First-principles data

With r2SCAN+rVV10 with HSE06 band edges, we obtain for Dy2O3(110) on top of CsAuCl3(112) (remark: 4f levels left out) a VBM of Dy2O3 relative to CsAuCl3 of -0.146 eV and a CBM of Dy2O3 relative to CsAuCl3 of 4.51 eV.